{"formula": "W at the bcc Mo Σ11 (113)[1-10] symmetric tilt boundary", "case": "solute replacing Mo at 3.8 Å from the GB plane, coverage of 1 atom per 0.99 nm²", "xc": "r²SCAN", "remark": "this method missed its lab check", "segregation energy from a substitutional site in bulk Mo (negative if bound) [eV]": 0.01}